Calculated properties

Ba2CaMgPt4Ga4 (space group No. 12)
functional: vdW-DF-C09
density of states within about 0.4 eV of the Fermi level: 0.509 states/eV per atom

SnSb3 (space group Pmm2)
functional: DFT-PBEsol
density of states within about 0.4 eV of the Fermi level: 0.480 states/eV per atom

HfZr2Rh2NiAl3 (space group No. 38), (010) surface plane, 6.1 Å film
functional: r²SCAN+rVV10
remark: doubtful
density of states within about 0.2 eV of the Fermi level: 0.942 states/eV per atom

IrRh2Co5 (space group No. 139)
functional: PBEsol+DMFT
largest lasting moment of a d shell in the paramagnet: 1.141 μB
largest instantaneous moment of a d shell: 1.754 μB
mass enhancement of the quasiparticles: 2.249

TiNb5CoNi5 (space group Imm2)
functional: DFT (r2SCAN)
mean distance from Ni to its 13 nearest neighbours: 2.755 Å

K9Ba9Sb8Te (space group R3m), close pair
functional: optB88-vdW
computed widest gap near the Fermi level: 0.522 eV
computed gap between filled and empty levels: 0.000 eV

Pt5NiCu4 (space group P4/mmm)
functional: EAM (force field)
shear modulus (Hill average): 53.41 GPa
Young's modulus (Hill average): 147.0 GPa
elastic constant C11: 286.2 GPa
elastic constant C12: 138.5 GPa
elastic constant C13: 179.6 GPa
elastic constant C33: 220.0 GPa

MgLaAg2 (space group No. 194)
functional: DFT (r2SCAN)
density of states within about 0.4 eV of the Fermi level: 0.697 states/eV per atom

V2ZnN (space group No. 194), (10-10) surface plane, 5.0 Å film
functional: BEEF-vdW
remark: doubtful: it includes the strain energy of another functional's geometry
surface energy: 2.09 J/m2

TiCoGe2 (space group No. 129)
functional: DFT (LDA)
density of states within about 0.2 eV of the Fermi level: 0.634 states/eV per atom

ordered Cd0.125Zn0.875S0.75Te0.25 (space group No. 156), Vac_S× (site 3 of 6), 48-atom cell, from the pure elements
functional: DFT (r2SCAN)
formation energy: 3.90 eV

stannite Cu2ZnSiTe4 (space group I-42m), Ca substituting for Cu, 1 in 8
functional: TM
computed widest gap near the Fermi level: 0.278 eV
computed gap between filled and empty levels: 0.000 eV
experiment: undoped Cu2ZnSiTe4 (stannite, I-42m): band gap = 1.47 eV (300 K, direct)

MgV2O4 (space group Imma), Se substituting for O (next to 2 Mg and 2 V), 1 in 16
functional: r²SCAN+D3(BJ)
density of states within about 0.4 eV of the Fermi level: 0.241 states/eV per atom
spin polarisation near the Fermi level: 99.99 %
net spin moment of the cell: 16 μB
largest spin moment on one atom: 1.795 μB

SrMgAl3 (space group No. 119), Mg_i×, 45-atom cell
functional: hybrid DFT (HSE06)
density of states within about 0.4 eV of the Fermi level: 0.253 states/eV per atom

ScMnO3 (space group No. 14), N_O (site 1 of 3), 1 in 24
functional: DFT (LDA)
remark: not the ground state
net spin moment of the cell: 31 μB
largest spin moment on one atom: 3.849 μB

Sc3Bi2Te (space group No. 15)
functional: DFT (r2SCAN)
density of states within about 0.4 eV of the Fermi level: 0.501 states/eV per atom

RbSnCl2I (space group P-1), (110) surface, 18.4 Å film
functional: DFT (LDA)
remark: doubtful: it includes the strain energy of another functional's geometry
surface energy: 0.16 J/m2

ordered Mg0.5Hg0.25Zn0.25S (space group No. 156), (11-20) surface plane, 9.9 Å film
functional: DFT-PBEsol
electron affinity: 4.06 eV

AgZnCdTlS4 (space group No. 82)
functional: WC
mean electron effective mass: 0.06 m_e

SiGe (space group R3), neutral Ge-on-Si antisite (next to 4 Ge), 32-atom cell, Ge-rich
functional: r²SCAN+rVV10
formation energy: 0.33 eV

K2IrBr6 (space group Fm-3m), (111) surface, 17.6 Å film
functional: HISS+SOC
remark: doubtful: it includes the strain energy of another functional's geometry
surface energy: 0.06 J/m2

IrO2 (space group P42/mnm), Se substituting for Ir, 6.25% Se
functional: DFT (r2SCAN)
lattice constant a: 4.497 Å
lattice constant c: 3.165 Å
mean distance from the doped site to its 6 nearest neighbours: 2.018 Å
change in volume per atom: 0.534 %

ordered In0.25Ga0.25Al0.5P (space group No. 121), Ge_Al, 1 in 16
functional: DFT (r2SCAN)
substitution energy: 2.47 eV

ordered Na0.5Li0.5FeP (space group No. 99)
functional: MS-B86bl
density of states within about 0.4 eV of the Fermi level: 0.541 states/eV per atom